Simulation summary

formula; space group; system; functional; remark; result
monoclinic ZrO2; P21/c; Cl on O's site next to a vacancy of Zr, charge -3, on the O site with 3 Zr at 2.05 to 2.16 Å, atom: Cl with 2 Zr at 2.50 to 2.59 Å and 9 O at 2.74 to 3.15 Å, part of the defect; DFT-r2SCAN; -; ground-state q_Bader(Cl) -0.67 e
a-In-Zn-O (cation ratio In:Zn = 1:3); -; "O atom (bonded to 2 In and 2 Zn; 3.27 Å from the defect) at an O vacancy holding one H (charge -1; as H on metal; the missing O was bonded to 1 In and 3 Zn; nearest metals In at 1.4 Å, Zn at 1.8 Å, Zn at 2.1 Å, Zn at 2.7 Å and Zn at 3.3 Å)"; DFT-r2SCAN; "such values missed their lab check; a learned potential made the glass; it may ionize in a larger cell; metals trap two of the electrons, and in HSE06 such forms are almost never as stable as charge +1"; "¹⁷O QCC (C_Q) 2.69 MHz; asymmetry parameter of the nuclear quadrupole interaction 0.79"
O segregated at the Σ5 (210)[001] symmetric tilt grain boundary in fcc Rh; -; Rh-site substitution, d = 1.0 Å from the GB plane, GB area per solute 0.81 nm²; DFT-r2SCAN; "this method missed its lab check; the solute relaxes over 1 Å off that site"; energy change on moving the solute from an interstitial site in bulk Rh to the segregation site -1.12 eV
Au; Fm-3m; Ti migration by the vacancy mechanism, path: the lowest for long-range travel, on Au's site, paired with a vacancy of Au; RPBE; the same calculation in PBEsol missed its lab check; "lowest eigenvalue of the saddle-point elastic dipole tensor relative to the orientation-averaged ground state (positive for lattice expansion) 1.4 eV; intermediate principal component of the activation elastic dipole, saddle point minus orientation-averaged ground state (positive if it expands the crystal) 1.4 eV; max. principal value of the migration dipole tensor, transition state minus orientational average of the ground state (> 0 for expansion) 6.8 eV"